Calculated properties

1. VNbO4 [Cmm2], (100) surface plane, slab thickness = 6.6 Å: HSE06 (remark: doubtful: it includes the strain energy of another functional's geometry) surface energy per unit area 0.86 J/m²
2. Sr2CuNi3Sb4 [P-4m2]: PBEsol near-Fermi-level density of states (DOS, window half-width ≈ 0.4 eV) 0.490 states/eV per atom
3. Mo2RhNi [I4/mmm], (100) surface, 3.7 Å film: r2SCAN surface energy per unit area 2.61 J/m²
4. MnNi3S4 [P-43m], Sb on the Mn site, 1 out of 4: PBEsol near-Fermi-level density of states (DOS, window half-width ≈ 0.4 eV) 0.721 states/eV per atom
5. AgTlO2 [R-3m], (11-20) surface plane, slab thickness = 12.0 Å: LDA (remark: doubtful) work function Φ 5.60 eV
6. K2NaCoN6O12 [Fm-3], neutral N vacancy, supercell of 44 atoms: PBEsol+SOC total spin moment per cell 1.001 μB, largest atomic spin magnetic moment 0.404 μB, largest absolute orbital contribution to an atom's magnetic moment 0.000 μB
7. Nb2GaC MAX phase [P63/mmc], Li substituting for Ga, 1 in 8: HSE06 ΔE_sub 1.47 eV
8. In3Ga3AlAs7 [P1], neutral As vacancy (site 4 of 7), 28-atom cell, from the pure elements: PBEsol E_f 2.66 eV
9. Zr3In [P63/mmc], (10-10) surface plane, slab thickness = 10.8 Å: vdW-DF3-opt2 near-Fermi-level density of states (DOS, window half-width ≈ 0.2 eV) 1.020 states/eV per atom
10. M-type LuTaO4 [C2/c], Mn substituting for Lu, 1 in 4: PBEsol total spin moment per cell 4 μB, largest atomic spin magnetic moment 3.297 μB
11. Ru2CuAl3 [Cmmm], (010) surface plane, slab thickness = 6.2 Å: r2SCAN work function Φ 4.78 eV
12. Cu3In [C2/m], Ga substituting for In, 1 in 8: r2SCAN ΔE_sub -0.37 eV
13. Ba2Se3 [I41md], Cl on the Se site (5-fold site), 1 out of 18: SOGGA (remark: doubtful: it includes the strain energy of another functional's geometry) ΔE_sub -1.42 eV
14. Li4Pb2SnGeS4Se4 [P2]: PBEsol (remark: doubtful) conduction-band effective mass 0.44 m_0
15. La2Sc4Ge3O2 [I4/mmm]: PBEsol (remark: doubtful: it relaxed to a cell whose proportions differ from the given one's by over 8%) near-Fermi-level density of states (DOS, window half-width ≈ 0.4 eV) 0.578 states/eV per atom
16. MgMnTeO6 [P312], neutral Mn self-interstitial, supercell of 27 atoms: r2SCAN (remark: not the ground state) max. displacement of host atoms 2.089 Å
17. MgInAlTe4 [I-4], Hf on the In site, 1 out of 5: MS1 total spin moment per cell 0.999 μB, largest atomic spin magnetic moment 0.569 μB
18. HfZrAg [P4/nmm], (100) surface plane, slab thickness = 6.2 Å: PBEsol work function Φ 3.53 eV
19. Pd4Au4Bi, (100) film, about 9 Å thick (on the ordered crystal's own axes), with Cu for the outermost Au: PBEsol calculated bandgap 0.00 eV
20. Li2NbF6 [C2/m]: r2SCAN (remark: doubtful: the average over energy may be far from the value at the Fermi level itself, and can even change the other way) near-Fermi-level density of states (DOS, window half-width ≈ 0.4 eV) 0.875 states/eV per atom
21. Sc4CoSb [C2/c]: PET-OMat-S+D3(BJ) (machine-learned potential) compression modulus 69 GPa
22. zinc telluride [P-3m1], neutral H interstitial, 36-atom simulation cell, Zn-rich chemical potentials: rVV10 (remark: doubtful) E_f 1.30 eV
23. CaCu2Ge [P63/mmc], neutral B interstitial, supercell of 32 atoms: HSE06 near-Fermi-level density of states (DOS, window half-width ≈ 0.4 eV) 0.250 states/eV per atom
24. FeCo4Pt [P6/mmm], (10-10) surface plane, slab thickness = 3.5 Å: EAM (force field) surface energy per unit area 2.41 J/m²
25. Tl2SnF2Br2Cl2 [C2/m]: HSE06 calculated bandgap 3.44 eV
26. Ir3Rh3TiAl [Fmmm]: LDA (remark: doubtful: it includes the strain energy of another functional's geometry) E_form -0.57 eV per atom
27. Sc3SiSe2 [C2/c], (010) surface plane, slab thickness = 17.2 Å: r2SCAN+SOC (remark: doubtful: it includes the strain energy of another functional's geometry) surface energy per unit area 1.55 J/m²
28. Mg5Rh6Te [Cmmm], (010) surface plane, slab thickness = 6.6 Å: BEEF-vdW near-Fermi-level density of states (DOS, window half-width ≈ 0.2 eV) 0.557 states/eV per atom
29. MgCd2O3 [Cc], (010) surface plane, slab thickness = 5.2 Å: HSE06 calculated Eg^dir 2.715 eV
30. Tl2HfBr2I4 [C2/m]: N12-SX calculated bandgap 3.12 eV
31. Rh3CoNi12 [P4/mmm], Pt on the Ni site (site 2 of 5), doped with 4.17% platinum: r2SCAN near-Fermi-level density of states (DOS, window half-width ≈ 0.4 eV) 1.097 states/eV per atom, spin polarisation in the vicinity of the Fermi level -66.67 %, total spin moment per cell 28.75 μB, largest atomic spin magnetic moment 2.063 μB
32. Ti2GaC [R-3m], (11-20) surface plane, slab thickness = 4.6 Å: r2SCAN+SOC near-Fermi-level density of states (DOS, window half-width ≈ 0.2 eV) 0.703 states/eV per atom